According to r2SCAN with semicore states, an O atom (bonded to 2 In and 1 Zn at 1.95 to 2.09 Å) in amorphous InGaZnO_x (In/Ga/Zn molar ratio 5/1/6) (sample 4, generated by quenching, no defect introduced) (remark: such values missed their lab check; a learned potential made the glass) has a C_Q(¹⁷O) of 4.40 MHz.
According to r2SCAN+rVV10, wurtzite AlN co-doped with Sr (4.17% of cation sites) and Sn (4.17% of cation sites) (stress-free, Al44Sr2Sn2N48 SQS supercell, one configuration) has a mean Z*_⊥(N), perpendicular to c of -2.56 e and a mean Z*_∥(N), parallel to c of -2.71 e.
According to DD-RSH-CAM, substitutional beryllium on the zirconium site (Be_Zr) in orthorhombic ZrO2 (zirconia) (Pca2_1) (remark: this charge state isn't settled) has a d_min(Be–O), q = -2 of 1.55 Å and an off-centre displacement of the Be atom at charge -2 of 1.11 Å.
According to PBE0-D3(BJ)//ωB97X-D3(BJ), ion-pair production in the gas phase (e + Sn(SH)3 → Sn(SH)2⁺ + SH⁻ + e) (remark: not checked against measurements) has a thermodynamic threshold energy at 0 K of 7.87 eV.